{"formula": "MgPd2Tl", "sg": "Fm-3m", "case": "(110) surface", "xc": "r²SCAN+rVV10", "vacuum work function [eV]": 4.32}
{"formula": "La5Tl3", "sg": "I4/mcm", "case": "(211) surface", "xc": "PBE", "vacuum work function [eV]": 2.71}
{"formula": "CsNi2Se2", "sg": "I4/mmm", "case": "(001) surface", "xc": "PBE", "vacuum work function [eV]": 1.20}
{"formula": "AuReHf₂", "sg": "Fm3̄m", "case": "(311)-oriented surface", "xc": "r²SCAN+rVV10", "vacuum work function [eV]": 3.80}
{"formula": "Na2Mg2Hf6Tc5", "sg": "I4/mmm", "case": "(001) surface", "xc": "r²SCAN+rVV10", "vacuum work function [eV]": 2.92}
{"formula": "MgCu2-type Ru₂Th", "case": "(100)-oriented surface", "xc": "PBE", "vacuum work function [eV]": 3.53}
{"formula": "tetragonal Ni₂BaAs₂", "sg": "I4/mmm", "case": "(101)-oriented surface, non-spin-polarized", "xc": "r2SCAN", "vacuum work function [eV]": 4.13}
{"formula": "RuTa₈Th", "sg": "P4/nmm", "case": "(001)-oriented surface", "xc": "r2SCAN", "vacuum work function [eV]": 3.39}
{"formula": "Pd₄SrNa", "sg": "Cmmm", "case": "(130)-oriented surface", "xc": "LDA", "vacuum work function [eV]": 3.16}
{"formula": "TaLaN₂", "sg": "P4/nmm", "case": "(001)-oriented surface", "xc": "PBE", "vacuum work function [eV]": 3.25}
{"formula": "HfOs", "sg": "Pm-3m", "case": "(110) surface", "xc": "PBE", "vacuum work function [eV]": 4.45}
{"formula": "Ir₂NaAs₂", "sg": "I4/mmm", "case": "(001)-oriented surface", "xc": "r2SCAN", "vacuum work function [eV]": 1.97}
{"formula": "IrLi₂", "sg": "P6/mmm", "case": "(213̄0)-oriented surface", "xc": "PBE", "vacuum work function [eV]": 3.59}
{"formula": "AgTe", "sg": "Fm3̄m", "case": "(100)-oriented surface", "xc": "r2SCAN", "vacuum work function [eV]": 5.01}
{"formula": "BiRhLi", "sg": "Pnma", "case": "(101)-oriented surface", "xc": "r²SCAN+rVV10", "vacuum work function [eV]": 3.86}
{"formula": "ordered Ba₀.₅Sr₀.₅Cu₄", "sg": "Cmcm", "case": "(010)-oriented surface", "xc": "PBE", "vacuum work function [eV]": 2.30}
{"formula": "RbIrGe", "sg": "Cmcm", "case": "(010) surface", "xc": "r2SCAN", "vacuum work function [eV]": 1.77}
{"formula": "Ag₄Sc", "sg": "I4/m", "case": "(121)-oriented surface", "xc": "r²SCAN+rVV10", "vacuum work function [eV]": 4.32}
{"formula": "AgPdBa₂", "sg": "P2₁/m", "case": "(001)-oriented surface", "xc": "r2SCAN", "vacuum work function [eV]": 1.95}
{"formula": "BiZr", "sg": "Cmcm", "case": "(041)-oriented surface", "xc": "r2SCAN", "vacuum work function [eV]": 4.15}
{"formula": "Sn₂TlAs₂", "sg": "R3̄m", "case": "(101̄4)-oriented surface", "xc": "r²SCAN+rVV10", "vacuum work function [eV]": 4.48}
{"formula": "CeLa", "sg": "P4/nmm", "case": "(001)-oriented surface", "xc": "PBE", "vacuum work function [eV]": 2.88}
{"formula": "AuCaAs", "sg": "P6₃/mmc", "case": "(101̄1)-oriented surface", "xc": "PBE", "vacuum work function [eV]": 3.19}
{"formula": "B2 AuY", "case": "(100)-oriented surface", "xc": "PBE", "vacuum work function [eV]": 4.12}
{"formula": "MoH2", "sg": "P63mc", "case": "(11-20) surface", "xc": "r²SCAN+rVV10", "vacuum work function [eV]": 4.22}
{"formula": "In₃Zr", "sg": "I4/mmm", "case": "(112)-oriented surface", "xc": "r²SCAN+rVV10", "vacuum work function [eV]": 3.99}
{"formula": "AuYSi", "sg": "P6₃/mmc", "case": "(101̄2)-oriented surface", "xc": "r2SCAN", "vacuum work function [eV]": 3.98}
{"formula": "Al₂CaSi₂", "sg": "P3̄m1", "case": "(0001)-oriented surface", "xc": "PBE", "vacuum work function [eV]": 4.37}
{"formula": "Ga₃Nb₂Hf₃", "sg": "P6₃/mcm", "case": "(213̄0)-oriented surface", "xc": "r2SCAN", "vacuum work function [eV]": 4.19}
{"formula": "Ag₁₁Sb", "sg": "R3̄m", "case": "(0001)-oriented surface", "xc": "r2SCAN", "vacuum work function [eV]": 4.37}
{"formula": "AuPtTi", "sg": "P4/nmm", "case": "(110)-oriented surface", "xc": "r2SCAN", "vacuum work function [eV]": 4.77}
{"formula": "Al₃AuIr₅Zr", "sg": "I4/mmm", "case": "(118)-oriented surface", "xc": "r2SCAN", "vacuum work function [eV]": 4.91}